DFT results

At the HSE06 level, orthorhombic SrS3 (Pmma) (carriers: holes) shows a hole mass in HSE06, in the lightest direction of 0.56 mₑ, a hole mass in HSE06, in the heaviest direction of 0.90 mₑ, an assured density-of-states mass of the holes in HSE06 of 0.66 mₑ, a complexity factor of the holes in HSE06 of 1.0, an assured complexity factor of the holes in HSE06 of 1.0 and a least vertical distance from the holes' band to the next, near its edge, in HSE06 of 1.11 eV.